Within HSE06, orthorhombic SnZn<sub>3</sub>S<sub>2</sub>Se<sub>2</sub> in Cmm2 is found to have a calculated VBM–CBM gap of 0.99 eV.